We ran a fit to the RPA's screening (on r²SCAN's bands) on sodium lithium aluminum telluride (NaLiAl₂Te₄) (space group I4̄, #82) and found that its range-separation parameter of the model dielectric function is 1.10 Å⁻¹. When TlF (space group P63/m) is calculated with a fit to the RPA's screening (on r²SCAN's bands), the range-separation parameter of the model dielectric function is 1.16 Å⁻¹. We ran a fit to the RPA's screening (on r²SCAN's bands) on Ga(SO₄)F (space group Cm, #8) and found that its range-separation parameter of the model dielectric function is 1.43 Å⁻¹. We ran a fit to the RPA's screening (on r²SCAN's bands) on Ca2CuZn2As3 (space group P63/mmc) and found that its range-separation parameter of the model dielectric function is 1.24 Å⁻¹. When Ga₂SeS₂ (space group Imm2, #44) is calculated with a fit to the RPA's screening (on r²SCAN's bands), the range-separation parameter of the model dielectric function is 1.24 Å⁻¹. We ran a fit to the RPA's screening (on r²SCAN's bands) on lutetium hafnium oxide (Lu₄Hf₃O₁₂) (space group P1̄, #2) and found that its range-separation parameter of the model dielectric function is 1.46 Å⁻¹. We ran a fit to the RPA's screening (on r²SCAN's bands) on rock-salt SrTe (space group Fm-3m) and found that its range-separation parameter of the model dielectric function is 1.16 Å⁻¹. We ran a fit to the RPA's screening (on r²SCAN's bands) on sodium thallium indium fluoride (NaTl₂InF₆) (space group Fm3̄m, #225) and found that its range-separation parameter of the model dielectric function is 1.30 Å⁻¹. We ran a fit to the RPA's screening (on r²SCAN's bands) on KBiClF6 (space group Cm) and found that its range-separation parameter of the model dielectric function is 1.30 Å⁻¹. When Ag3Al2Te4I (space group I-4m2) is calculated with a fit to the RPA's screening (on r²SCAN's bands), the range-separation parameter of the model dielectric function is 1.16 Å⁻¹. We ran a fit to the RPA's screening (on r²SCAN's bands) on cubic Na₃PSe₄ and found that its range-separation parameter of the model dielectric function is 1.15 Å⁻¹. We ran a fit to the RPA's screening (on r²SCAN's bands) on BaCd(N₃)₄ (space group I4̄2m, #121) and found that its range-separation parameter of the model dielectric function is 1.13 Å⁻¹.